Task: estimate the DFT-PBEsol result for KCuC₂ [No. 131].
Answer: CBM effective mass 0.37 m_e

Q: What does DFT-r2SCAN give for MgZnC [No. 129] (SL with (m, n) = (1, 1)) (remark: doubtful)?
A: The CBM effective mass is 0.18 m_e.

Task: estimate the DFT-PBEsol result for SrCu₂O₂ [No. 141].
Answer: CBM effective mass 0.28 m_e

Task: estimate the DFT-PBEsol result for CuInBr₄ [No. 82].
Answer: CBM effective mass 0.34 m_e